Calculated properties

RPBE run on Ca6NiCu5As6 (No. 38), (231) facet finished: adsorption energy of C by RPBE = 2.20 eV
RPBE run on AcPtSn (No. 189), (10-10) facet finished: adsorption energy of C by RPBE = 2.89 eV, adsorption energy of CH3 by RPBE = 0.51 eV, adsorption energy of C less that of CH3 by RPBE = 2.38 eV
RPBE run on RuGa2 (No. 70), (111) facet finished: adsorption energy of C by RPBE = 2.68 eV, adsorption energy of O by RPBE = 0.47 eV, adsorption energy of C less that of O by RPBE = 2.21 eV
RPBE run on Zr7N8 (No. 2) finished: adsorption energy of C by RPBE = 3.00 eV
RPBE run on AcBeGe (No. 194), (10-12) facet finished: adsorption energy of C by RPBE = 2.43 eV
RPBE run on Pd8Te (No. 139), (301) facet finished: adsorption energy of C by RPBE = 2.23 eV
RPBE run on ScIrTe (No. 216), (110) facet finished: adsorption energy of C by RPBE = 3.45 eV
RPBE run on TiPtGa (P63/mmc), (0001) surface finished: adsorption energy of C by RPBE = 2.52 eV
RPBE run on HoCoGe2 (No. 63), (110) facet finished: adsorption energy of C by RPBE = 2.20 eV, adsorption energy of CH3 by RPBE = 0.53 eV, adsorption energy of C less that of CH3 by RPBE = 1.67 eV
RPBE run on LaCoSi (No. 129), (001) facet finished: adsorption energy of C by RPBE = 2.74 eV
RPBE run on Sc2CoGe6 (No. 64), (001) facet finished: adsorption energy of C by RPBE = 3.98 eV, adsorption energy of CH3 by RPBE = 0.57 eV, adsorption energy of C less that of CH3 by RPBE = 3.41 eV
RPBE run on DyCu4Ag (F-43m), (111) surface finished: adsorption energy of C by RPBE = 3.25 eV
RPBE run on rocksalt hafnium carbide, (100) facet finished: adsorption energy of C by RPBE = 2.61 eV
RPBE run on BiPtSe (No. 198), (100) facet finished: adsorption energy of C by RPBE = 4.12 eV, adsorption energy of CH3 by RPBE = 0.84 eV, adsorption energy of C less that of CH3 by RPBE = 3.27 eV
RPBE run on Ta7Ni18Pd3 (P21/m), (001) surface finished: adsorption energy of C by RPBE = 3.46 eV, adsorption energy of O by RPBE = -0.54 eV, adsorption energy of C less that of O by RPBE = 4.00 eV
RPBE run on β-nickel monoaluminide, (110) facet, slab: large finished: adsorption energy of C by RPBE = 2.54 eV, adsorption energy of CH3 by RPBE = 1.14 eV, adsorption energy of C less that of CH3 by RPBE = 1.40 eV
RPBE run on Ir3Pt19Cu2Si12 (No. 111), (113) facet finished: adsorption energy of C by RPBE = 3.10 eV
RPBE run on Ni6GeSi (P4/mmm), (001) surface finished: adsorption energy of C by RPBE = 0.75 eV, adsorption energy of O by RPBE = -0.35 eV, adsorption energy of C less that of O by RPBE = 1.10 eV
RPBE run on Pd2GeSb (No. 11), (001) facet finished: adsorption energy of C by RPBE = 4.10 eV, adsorption energy of CH3 by RPBE = 0.89 eV, adsorption energy of C less that of CH3 by RPBE = 3.21 eV
RPBE run on ScMo2In2C2 (No. 194), (0001) facet finished: adsorption energy of C by RPBE = 4.11 eV, adsorption energy of O by RPBE = 0.26 eV, adsorption energy of C less that of O by RPBE = 3.85 eV
RPBE run on Nd3PtCl3 (I4132), (110) surface (remark: relaxed again to a volume 13% larger than its try's) finished: adsorption energy of C by RPBE = 2.07 eV
RPBE run on Hf2Ir2SnTe (No. 115), (112) facet finished: adsorption energy of C by RPBE = 2.94 eV
RPBE run on tetragonal WSi2 (I4/mmm), (110) surface, slab: large finished: adsorption energy of C by RPBE = 1.85 eV, adsorption energy of O by RPBE = -0.65 eV, adsorption energy of C less that of O by RPBE = 2.51 eV
RPBE run on Er10ZrCoNi7Bi11 (P1), (001) surface finished: adsorption energy of C by RPBE = 2.90 eV
RPBE run on La2AsN (R-3m), (10-14) surface finished: adsorption energy of C by RPBE = 2.00 eV
RPBE run on Pr4Ni25 (No. 166), (0001) facet finished: adsorption energy of C by RPBE = 1.99 eV, adsorption energy of O by RPBE = 0.25 eV, adsorption energy of C less that of O by RPBE = 1.74 eV
RPBE run on MgPtZn (No. 74), (101) facet, slab: large finished: adsorption energy of C by RPBE = 3.67 eV